[ωB97M-V//ωB97X-D3(BJ)] gaseous W(CO)5(PMe3), name: pentacarbonyl(trimethylphosphine)tungsten (remark: not checked against measurements; far from the other functionals): adiabatic ionization energy = 7.16 eV
[ωB97M-V//ωB97X-D3(BJ)] gaseous WCl4(OiPr)2, name: tetrachlorodiisopropoxotungsten (remark: not checked against measurements; the ion is at best metastable): adiabatic ionization energy = 9.20 eV
[ωB97M-V//ωB97X-D3(BJ)] gaseous Cr(CO)4(SMe2), name: tetracarbonyl(dimethyl sulfide)chromium (remark: not checked against measurements; far from the other functionals; the double hybrid and the other functionals disagree; a ground state's spin is unsure): adiabatic ionization energy = 6.63 eV
[r²SCAN-D4//ωB97X-D3(BJ)] gaseous Co(iPr-amd)2, name: bis(N,N'-diisopropylacetamidinato)cobalt (remark: not checked against measurements): adiabatic ionization energy = 5.90 eV
[ωB97M-V//ωB97X-D3(BJ)] gaseous MgCp(OH2), name: aqua(cyclopentadienyl)magnesium (remark: not checked against measurements): adiabatic ionization energy = 4.84 eV
[r²SCAN-D4//ωB97X-D3(BJ)] gaseous MoCl5(NiPr2), name: pentachloro(diisopropylamido)molybdenum (remark: not checked against measurements; this method's vertical and adiabatic electronic energies are in an impossible order, so at least one is poor; the ion is at best metastable): adiabatic ionization energy (the cation is rearranged) = 8.46 eV
[r²SCAN-D4//ωB97X-D3(BJ)] gaseous NiF(iPr-amd), name: (N,N'-diisopropylacetamidinato)fluoronickel (remark: not checked against measurements; a ground state's spin is unsure): adiabatic ionization energy = 7.36 eV
[PBE0-D3(BJ)//ωB97X-D3(BJ)] gaseous AsMe2(NiPr2), name: (diisopropylamino)dimethylarsine (remark: not checked against measurements; the ion is at best metastable): adiabatic ionization energy = 6.92 eV
[B2GP-PLYP-D3(BJ)//ωB97X-D3(BJ)] gaseous MnCp(CO)2(NH3), name: amminedicarbonyl(cyclopentadienyl)manganese (remark: not checked against measurements; the double hybrid and the other functionals disagree): adiabatic ionization energy = 7.09 eV
[PBE0-D3(BJ)//ωB97X-D3(BJ)] gaseous NbCl4(OiPr), name: tetrachloro(isopropoxo)niobium (remark: not checked against measurements; the ion is at best metastable): adiabatic ionization energy = 9.37 eV
[ωB97M-V//ωB97X-D3(BJ)] gaseous NbPhCl3, name: trichloro(phenyl)niobium (remark: not checked against measurements): adiabatic ionization energy = 7.20 eV